DFT results

InGa2AlP4 (Cm, no. 8) / DFT (LDA) / mean distance between the phosphorus site and the 4 closest atoms 2.391 Å
β-Zn2P2O7 / DFT-PBE / mean distance between the phosphorus site and the 4 closest atoms 1.553 Å
Ga6PSb5 (Cm, no. 8) / DFT-r2SCAN / mean distance between the phosphorus site and the 4 closest atoms 2.455 Å
Pb3P2O8 (C2, no. 5) / DFT-PBEsol / mean distance between the phosphorus site and the 4 closest atoms 1.557 Å
Ga3AlP4 (Cm, no. 8) / DFT (LDA) / mean distance between the phosphorus site and the 4 closest atoms 2.342 Å
In3GaP4 (Cm, no. 8) / DFT-PBEsol / mean distance between the phosphorus site and the 4 closest atoms 2.500 Å
GaAl2N2P (P2_1, no. 4) / DFT-PBE / mean distance between the phosphorus site and the 4 closest atoms 2.351 Å
AlGa3P2Sb2 (Cm, no. 8) / rev-vdW-DF2 / mean distance between the phosphorus site and the 4 closest atoms 2.382 Å